Calculated properties

At the DFT-LDA level, Hf0.5Zr0.5O2 (polar orthorhombic Pca2₁) doped with Ga on 12.5% of the cation sublattice and charge-balanced by vacancies on 3.12% of O sites ((001) film, 0% biaxial strain, Hf14Zr14Ga4O62 SQS cell, homogeneous polarization switching via Pbcm with O crossing the cation planes) (remark: the same calculation in r2SCAN+rVV10 missed its lab check; includes an atom's hop to another site; real films switch at far lower fields) shows a forward intrinsic coercive field (maximum-slope estimate from the switching path) of 17.1 MV/cm and a backward-switching intrinsic Ec, from the steepest gradient of the energy–polarization path of 13.7 MV/cm. According to HSE06 (relaxed in HSE06), self-trapped holes (a peroxide at charge +2) in amorphous InGaZnO4 of low density (5.53 g/cm³) (within a few Å of an O atom contributing to the VBM, initially fourfold coordinated by Ga (1.95 Å) and Zn (1.97, 2.04, 2.08 Å)) (remark: a learned potential made the glass; not checked against measurements, and a related check on crystals missed; one site in one model; includes a lasting rearrangement of the glass; a lower form of another sort isn't counted) has an E_CBM - E(+2/+1) of 0.51 eV, an E(+2/+1) - E_VBM of 1.97 eV and an E(+1/0) - E_VBM of 0.32 eV. According to r2SCAN+rVV10//rev-vdW-DF2, the reaction CH3CH(CH3)OH* → CH3CH(CH3)O* + H* on Mo(110) precovered with 3.6 PF3 per nm² (1.12 nm² cell) (remark: the same calculation in rev-vdW-DF2 missed its lab check on clean surfaces' barriers) has an activation energy from the adsorbed reactant of 0.35 eV and a ΔETS relative to the clean surface (gas-phase reference for both) of -0.21 eV. According to rev-vdW-DF2, the band of the symmetric C-H stretch of CH3 bonded to Si (one mode per cell) at the reacting site after the step SiHMe3 → SiMe3* + H* on clean Ru(0001) surface (cell area 1.0 nm²) (remark: the product may have lower forms) has a d_avg of the bonds involved in the stretching mode of 1.104 Å. According to PBEsol on r2SCAN geometries, vacancy-assisted vanadium migration in tetragonal Nb4N3 (space group No. 139) (Nb-site substitutional–vacancy pair, vacancy also on the Nb site) (remark: not checked against measurements; activation energies built on it missed their lab check) has an activation energy for migration within the (001) plane of 3.17 eV, an upper bound on the barrier to 3D long-range migration, Em of 4.15 eV and a highest transition-state energy among the impurity hops, referenced to the ground-state impurity–vacancy complex of 3.13 eV. At the RPBE//r2SCAN+rVV10 level, the etch step (*O)SiF3 + HF(g) + NH3(g) → *OH + NH3(g) + SiF4(g) (HF breaking the last Si-O back bond, with NH3 as the proton's relay; once the site has reacted with 2 HF) on OH-terminated a-SiO2, 4.1 OH/nm² (Si site, starting bonds (Å): F 1.56, F 1.57, F 1.57, O 1.60, cell 1.45 nm²) (remark: r2SCAN+rVV10 missed its lab check on barriers; one patch of a glass that a learned potential made; one site of one small amorphous model; the surface is metastable, as it has a lower form) shows a reaction barrier with respect to the adsorbed reactant of 0.41 eV and an energy of the transition state relative to the isolated reactants of -0.23 eV. At the LAK on r2SCAN geometries level, a Ga atom (bonded to 4 O at 1.79 to 1.91 Å) in amorphous Ga-Zn oxide (Ga:Zn = 5:1) (defect-free, quenched sample 6) (remark: such values missed their lab check; a learned potential made the glass) shows a gallium-71 quadrupolar coupling C_Q of 14.4 MHz. According to optB86b-vdW on r2SCAN geometries, vacancy-assisted Ta migration in orthorhombic molybdenum mononitride (MoN) (space group No. 62) (Mo-site substitution plus Mo vacancy, b < c < a cell convention) (remark: not checked against measurements; the perfect host can distort, which makes this less sure) has an impurity–vacancy binding energy (positive if attractive) of 0.26 eV. According to PBEsol ΔSCF on r2SCAN+rVV10 geometries, a Cl atom (in Cl2HSi; bonded to Si) of reacted SiHCl3 (split into Cl2HSi (on Cu and O) and Cl (on Cu)) on bare Cu2O(111) (coverage 0.81 per nm²) (remark: not checked against measurements; another termination may be more stable; the surface is metastable, as it has a lower form; includes a rearrangement of the slab; other products may be lower; less sure, as electrons probably drifted into a level that the hole pulls down) has a ΔBE(Cl 2p3/2) vs. Cl bonded to Si in SiHCl3(g) of -1.04 eV. At the G0W0@ωB97X-D3(BJ)//ωB97X-D3(BJ) level, gaseous Rh(iPr-amd) (name: (N,N'-diisopropylacetamidinato)rhodium) (remark: not checked against measurements; a ground state's spin is unsure; spin-contaminated) shows a negative of the energy of occupied level 19 relative to vacuum, counted from the highest, degenerate levels grouped of 15.9 eV, a negative of the energy of occupied level 20 relative to vacuum, counted from the highest, degenerate levels grouped of 16.5 eV, a negative of the energy of occupied level 21 relative to vacuum, counted from the highest, degenerate levels grouped of 17.2 eV, a negative of the energy of occupied level 22 relative to vacuum, counted from the highest, degenerate levels grouped of 18.6 eV, a negative of the energy of occupied level 23 relative to vacuum, counted from the highest, degenerate levels grouped of 20.0 eV and a negative of the energy of occupied level 24 relative to vacuum, counted from the highest, degenerate levels grouped of 22.2 eV. At the HSE level, a C vacancy near the interface of SiO2 on 4H-SiC(1-100) (2.0 Å into the 4H-SiC from interface 1, at a site bonded to 4 Si) (remark: one site in one model; the defect moves or rebonds away from this site; includes a wider rearrangement of the stack; this method missed its lab check; includes rebonding) shows an optical transition level for charge +2 → +1 above EV of 4H-SiC of 2.13 eV, an E_rel (q: +2 → +1, after the vertical transition) of 0.60 eV, an optical transition level for charge +1 → +2 above EV of 4H-SiC of 0.76 eV, an E_rel (q: +1 → +2, after the vertical transition) of 0.77 eV and a ΔQ (+2/+1) of 14.0 amu^½ Å. According to r²SCAN, F on O's site next to Ti on Zr's site in monoclinic ZrO2 (space group P21/c) (charge +1, on the O site with 3 Zr at 2.05 to 2.16 Å) has a net atomic charge from Bader analysis for one O atom 3.0 Å from the center of the defect of -1.31 e, a net atomic charge from Bader analysis for one O atom 3.1 Å from the center of the defect of -1.30 e, a net atomic charge from Bader analysis for one Zr atom 3.2 Å from the center of the defect of 2.68 e, a net atomic charge from Bader analysis for one O atom 3.2 Å from the center of the defect of -1.30 e, a partial charge q from Bader analysis of one O atom 3.3 Å away from the defect center, the lower in signed value of 2 types there of -1.36 e and a Bader charge of one O atom 3.3 Å from the defect center (higher value of the 2 types at that distance) of -1.30 e. According to r2SCAN ΔSCF on r2SCAN+rVV10 geometries, a surface Rh atom (bonded to 9 Rh, and to C and Cr of the adsorbate; level with the adsorbate-free surface's top heavy atom; one of 3 alike) beside reacted Cr(CO)6 (split into C4CrO4 (on Rh) and 2 × CO (on Rh)) on clean Rh(111) surface (adsorbed at a surface density of 1.01 × 10¹⁴ per cm²) (remark: its lab check passed, but had no case like this; other products may be lower) has a Rh 3d5/2 BE (vs. EF, one-point calibration to experiment) of 307.26 eV, a ΔBE(Rh 3d5/2) vs. the substrate peak of 0.04 eV, a ΔBE_initial(Rh 3d5/2) vs. substrate peak of -0.16 eV and a Rh 3d5/2 final-state shift vs. the substrate line of 0.20 eV. At the r2SCAN on HSE06 geometries level, an Y–N defect pair (Y_Hf–N_O) in zircon-type hafnium silicate (charge 0, spin 1, about Cs symmetry, nucleus: Y with 7 O at 2.19 to 2.38 Å and 1 N at 2.68 Å, part of the defect, 2.68 Å from the atom with the most spin) shows a net unpaired spin inside the atomic Voronoi polyhedron of 0.012 electrons. At the rev-vdW-DF2 level, an ordered monolayer of the carboxylic acid C11H5F17O2 (R-COOH → RCOO* + ½ H2, R = 1H,1H,2H,2H-perfluorodecyl) on clean Ta-terminated θ-TaN(0001) (surface density 2.69 molecules per nm², 1 in each cell) (remark: not checked against measurements; the uncoated surface has a lower, rebuilt form; a carboxylate has bent over, and binds through its carbon too) shows a monolayer formation energy per molecule from the uncoated substrate and the vapor (negative values favorable) of -4.05 eV and a reaction energy per unit area relative to the uncoated surface and gas-phase molecules (negative = favorable) of -10.9 eV/nm². According to r²SCAN, hafnium diffusion along the CSL heterointerface of Ru(0001) and Ti-terminated TiN(111) (16:13 heterointerface supercell, azimuthal angle 13.9°, misfit strain of 0.3% and 0.3% accommodated in TiN) (remark: this method missed its lab check; an idealized interface) has a [2-1-10] diffusion activation energy, migration plus any defect formation of 4.01 eV, a [01-10] diffusion activation energy, migration plus any defect formation of 4.01 eV, an activation energy in the easiest direction minus the bulk value of -0.85 eV and a ΔQ + E_seg for the direction of lowest activation energy, with ΔQ = Qgb − Q_bulk of -1.15 eV.